Compound  System  Functional  Remark  Result
gaseous NbS2  name: niobium disulfide  ωB97X-D3(BJ)  -  center–ligand internuclear distance R(Nb–S) 2.121 angstrom; S–Nb–S valence angle 109 °
gaseous Nb(SH)4⁻  triplet, anion of: tetrakis(sulfanyl)niobium  ωB97X-D3(BJ)  a ground state's spin is unsure  center–ligand internuclear distance R(Nb–S) 2.421 angstrom; narrowest S–Nb–S angle 99 °; max. bond angle S-Nb-S 116 °